DFT results

## In2TeSe (space group R3m), neutral Te vacancy, 28-atom cell
r2SCAN+D3(BJ) results
mean outward displacement of first-shell atoms from the defect site: -0.415 angstrom
largest displacement of a host atom: 0.491 angstrom

## Pd2Zn (space group Pnma, No. 62), neutral Pd antisite on the Zn site (PdZn), simulation box of 24 atoms
DFT (PBE) results
mean outward displacement of first-shell atoms from the defect site: 0.040 angstrom
largest displacement of a host atom: 0.101 angstrom